Computed values

According to r2SCAN+D4, SbAsSe3 in Pnma has a net magnetic moment of 0.00 μB/atom.
According to r2SCAN+rVV10, intermetallic Pt5Au4 in I4/mmm has a net magnetic moment of 0.00 μB/atom.
According to HSE06 hybrid DFT, Zn4Fe4Rh3VO16 in C2/m has a net magnetic moment of 0.07 μB/atom.
According to r2SCAN meta-GGA, InSe3 (indium selenide) in P1 has a net magnetic moment of 0.00 μB/atom.